Computed values

Task: estimate the r²SCAN ΔSCF on r²SCAN+rVV10 geometries result for a surface Hf atom (bonded to 7 O; 2.0 Å below the adsorbate-free surface's top heavy atom) beside intact adsorbed Hf(NEtMe)4 on (1̄11) face of monoclinic-phase HfO₂ hydroxylated to 2.3 terminal and 2.3 bridging OH nm⁻² with 2.3 coadsorbed H₂O nm⁻² (adsorbed at a surface density of 0.76 × 10¹⁴ per cm²) (remark: its lab check passed, but had no case like this; its calibration, in a metal, may not carry over; at best metastable, as a reacted form is lower; a bond of the surface opens; less sure for a transition metal in a compound).
Answer: binding energy Eb of the hafnium 4f7/2 level with respect to the vacuum level of the surface without adsorbates (calibrated to one measured line) 21.08 eV